First-principles data

C (carbon) (Fd-3m), substitutional arsenic, S = 1/2 center, net charge 0, symmetry ~C3v by PBEsol on HSE06 geometries (remark: the cell is far too small for this state) → integrated spin density summed over all As sites 0.06 electrons, integrated spin density summed over all C sites 0.94 electrons
Al7BN8 (Cm), sodium incorporated on the boron sublattice, atomically ordered alloy by r2SCAN with HSE06 band edges (remark: a further charge may be stable) → q_max (stable charge states) -1 e, lowest stable charge state -2 e
cleavage of the Si–N bond of the silicon nitride cluster model Si(NH2)(OH)2-NH2 by H3PO4 in aqueous solution, with 3 extra explicit water molecules and 1 M etchant, via an associative route by ωB97M-V/C-PCM//B3LYP-D4 (remark: this method missed its lab check; the change with temperature is unreliable; ωB97M-V's Si-N barriers are far below those from measured etch rates) → common logarithm of the transition-state theory (TST) rate per bond per second in 1 molar etchant at 80 °C 8.6, common logarithm of the transition-state theory (TST) rate per bond per second in 1 molar etchant at 160 °C 9.1
wurtzite AlN co-doped with Ca (16.7% of cation sites) and Hf (16.7% of cation sites), (0001) epitaxial film, -2% biaxial strain, alloy modeled by one Al32Ca8Hf8N48 SQS by DFT-PBEsol (remark: not checked against measurements) → κ⊥ (static, perpendicular to c, fixed strain) 10.17, static k value along c at fixed strain 12.31
wurtzite AlN co-doped with Mg (25% of cation sites) and Ta (12.5% of cation sites), (0001) thin film, +2% epitaxial strain, one Al30Mg12Ta6N48 SQS supercell, lowest unconstrained path found for ferroelectric switching of 48 f.u. by r2SCAN+rVV10 → transition-state cell volume normalized per cation site 23.14 Å^3, c/a (TS) 1.511, theoretical energy gap (at the transition state) 2.11 eV
hexafluorobutadiene adsorbed on Ru(0001), with a full layer of H in fcc hollows, adsorbed without dissociation, 0.99/nm² by vdW-DF2 (remark: not checked against measurements; at best metastable, as a reacted form is lower in r2SCAN+rVV10) → ΔE_ads (negative means binding) -0.42 eV
the gas-phase oxidative addition Ni(PF3)3 + HCl → NiHCl(PF3)3 by transition-state theory with Eckart tunneling on PBE0-D3(BJ)//ωB97X-D3(BJ) (remark: the same calculation in ωB97M-V missed its lab check on rates; may be far slower at low pressure) → log10 k at 100 °C (high-pressure limit, k in cm³ molecule⁻¹ s⁻¹) -14.1, log10 k at 200 °C (high-pressure limit, k in cm³ molecule⁻¹ s⁻¹) -14.0, log10 k at 300 °C (high-pressure limit, k in cm³ molecule⁻¹ s⁻¹) -13.9, log10 k at 400 °C (high-pressure limit, k in cm³ molecule⁻¹ s⁻¹) -13.8
rhodium cluster (n = 4) on a monolayer MoS2 support, lowest-energy 3D or upright configuration by r2SCAN+rVV10 → shortest Rh-Rh bond length in the cluster 2.55 Å, shortest distance to a surface S atom 2.18 Å, cluster charge by Bader (QTAIM) partitioning 0.51 e, Hirshfeld-partitioned net spin moment on the supported cluster 3.2 Bohr magnetons, binding energy of the cluster to the surface, relative to the free cluster in the same frozen geometry (positive if bound) 6.11 eV